Simulation summary

HSE06 hybrid DFT run on CuLaOTe [P4/nmm, #129] finished: calculated VBM–CBM gap = 2.25 eV; vs observed: band gap 2.31 eV (298 K, bulk sample)
HSE06 hybrid DFT run on ilmenite-type O3TiZn finished: calculated VBM–CBM gap = 4.86 eV; vs observed: band gap 3.1 eV
optB88-vdW run on rhombohedral S2W, uniaxial strain ∥ [1-100]: -1.6% finished: calculated VBM–CBM gap = 1.07 eV; vs observed: unstrained S2W (3R, R3m): optical gap 2.07 eV
HSE06 hybrid DFT run on C4Ge2HfTi [P3m1, #156] finished: calculated VBM–CBM gap = 1.98 eV
HSE12s run on GeMg4S2Te3 [Cm, #8] finished: calculated VBM–CBM gap = 0.60 eV
HSE06+D3(BJ) run on Cl4SSe3Y4 [Fmm2, #42], [100]–[001] shear strain: +2.25% finished: calculated VBM–CBM gap = 3.30 eV
DFT (PBEsol) run on Sr6SnS8 [Fm-3m] finished: calculated VBM–CBM gap = 1.12 eV
PBEsol+DMFT run on TiAl3-type Pd3V, biaxial ε_∥ = +1%, (001) plane finished: calculated VBM–CBM gap = 0.00 eV